r²SCAN run on IrNi2La2 in Immm finished: shortest Ni–Ni bond length = 2.42 Å, shortest Ni–Ir bond length = 2.60 Å, shortest La–Ni bond length = 2.92 Å
r2SCAN+rVV10 run on KYCdTe3 in Cmcm finished: shortest Cd–Te bond length = 2.78 Å, shortest Y–Te bond length = 3.11 Å, shortest K–Te bond length = 3.54 Å
r2SCAN+U+rVV10 run on InNiRbBr6 in P312 finished: shortest Ni–Br bond length = 2.57 Å, shortest In–Br bond length = 2.68 Å, shortest Rb–Br bond length = 3.37 Å
r2SCAN+U+rVV10 run on Sn3CrBr2Cl6 in C2/m finished: shortest Cr–Cl bond length = 2.40 Å, shortest Sn–Cl bond length = 2.82 Å, shortest Sn–Br bond length = 2.94 Å
r2SCAN+rVV10 run on C6H4Au2Cl6N2S2 in C2/c finished: shortest C–H bond length = 1.08 Å, shortest C–N bond length = 1.31 Å, shortest C–C bond length = 1.36 Å, shortest C–S bond length = 1.69 Å, shortest Au–N bond length = 2.03 Å, shortest Au–Cl bond length = 2.27 Å
r²SCAN run on Y2MgCu2 in Immm finished: shortest Cu–Cu bond length = 2.41 Å, shortest Mg–Cu bond length = 2.83 Å, shortest Y–Cu bond length = 2.93 Å
r2SCAN+rVV10 run on UY2Ca3As6 in C2/m finished: shortest U–As bond length = 2.76 Å, shortest Y–As bond length = 2.90 Å, shortest Ca–As bond length = 2.96 Å
r²SCAN run on MoU2 in Fmmm finished: shortest U–U bond length = 2.66 Å, shortest U–Mo bond length = 2.87 Å
r2SCAN+U run on CdInVF6 in C2 finished: shortest V–F bond length = 1.94 Å, shortest Cd–F bond length = 2.23 Å, shortest In–F bond length = 2.70 Å
r²SCAN run on InMg5Sc2 in Amm2 finished: shortest Sc–In bond length = 3.06 Å, shortest Mg–Mg bond length = 3.08 Å, shortest Sc–Mg bond length = 3.10 Å
r²SCAN run on Ag5GeO4 in P21/c finished: shortest Ge–O bond length = 1.76 Å, shortest Ag–O bond length = 2.22 Å
r2SCAN+rVV10 run on BeIn2Br4 in P21/m finished: shortest Be–Br bond length = 2.18 Å, shortest In–Br bond length = 3.13 Å
r²SCAN run on Fe4TaB2 in Cmmm finished: shortest B–B bond length = 1.72 Å, shortest Fe–B bond length = 2.14 Å, shortest Ta–B bond length = 2.51 Å
r2SCAN+U run on NiAg2BaF6 in P21/c finished: shortest Ni–F bond length = 1.98 Å, shortest Ag–F bond length = 2.36 Å, shortest Ba–F bond length = 2.53 Å
r²SCAN run on Pb6Sb2O13 in Imm2 finished: shortest Sb–O bond length = 1.98 Å, shortest Pb–O bond length = 2.13 Å
r²SCAN run on Zn2Sr2Si3 in Cmcm finished: shortest Si–Si bond length = 2.36 Å, shortest Zn–Si bond length = 2.51 Å, shortest Sr–Zn bond length = 3.18 Å, shortest Sr–Si bond length = 3.20 Å
r2SCAN+rVV10 run on AlSr3P3 in Pnma finished: shortest Al–P bond length = 2.39 Å, shortest Sr–P bond length = 2.96 Å
r²SCAN run on SrPd4SnP2 in P4/mmm finished: shortest P–P bond length = 2.28 Å, shortest Pd–P bond length = 2.46 Å, shortest Pd–Sn bond length = 2.69 Å, shortest Sr–Pd bond length = 3.18 Å
r2SCAN+U+rVV10 run on KCoFe2Cl8 in P1 finished: shortest Fe–Cl bond length = 2.18 Å, shortest Co–Cl bond length = 2.36 Å, shortest K–Cl bond length = 3.07 Å
r²SCAN run on NiRh6Ga in C2/m finished: shortest Rh–Rh bond length = 2.63 Å, shortest Ni–Rh bond length = 2.64 Å, shortest Rh–Ga bond length = 2.66 Å
r2SCAN+U+rVV10 run on Ra2MnCl6 in P21/c finished: shortest Mn–Cl bond length = 2.51 Å, shortest Ra–Cl bond length = 3.18 Å
r²SCAN run on LaSr7 in Fm-3m finished: shortest Sr–La bond length = 4.26 Å, shortest Sr–Sr bond length = 4.26 Å
r²SCAN run on Hf4C2Bi in R-3m finished: shortest Hf–C bond length = 2.24 Å, shortest Hf–Bi bond length = 3.14 Å
r2SCAN+U run on K2Fe2O9As2 in Pnma finished: shortest As–O bond length = 1.64 Å, shortest Fe–O bond length = 1.92 Å, shortest K–O bond length = 2.53 Å
r²SCAN run on CsH2F3 in P212121 finished: shortest H–F bond length = 1.00 Å, shortest Cs–F bond length = 2.98 Å
r2SCAN+rVV10 run on ULa2NaSe6 in R3 finished: shortest U–Se bond length = 2.75 Å, shortest Na–Se bond length = 2.88 Å, shortest La–Se bond length = 2.96 Å
r²SCAN run on Pd5Mg2P in Pbam finished: shortest Pd–P bond length = 2.44 Å, shortest Mg–Pd bond length = 2.65 Å
r2SCAN+rVV10 run on zirconium disulfide in P63/mmc finished: shortest Zr–S bond length = 2.56 Å
r2SCAN+rVV10 run on Cs8As2Se in Immm finished: shortest Cs–Se bond length = 3.57 Å, shortest Cs–As bond length = 3.67 Å, shortest Cs–Cs bond length = 3.70 Å
r2SCAN+U run on CuCaAs2O7 in P21/c finished: shortest As–O bond length = 1.66 Å, shortest Cu–O bond length = 1.94 Å, shortest Ca–O bond length = 2.34 Å
r²SCAN run on Ga3CuLa2 in Fmmm finished: shortest Cu–Ga bond length = 2.49 Å, shortest Ga–Ga bond length = 2.51 Å, shortest La–Cu bond length = 3.23 Å, shortest La–Ga bond length = 3.25 Å
r²SCAN run on Rh2SrSi2 in I4/mmm finished: shortest Rh–Si bond length = 2.38 Å, shortest Sr–Si bond length = 3.25 Å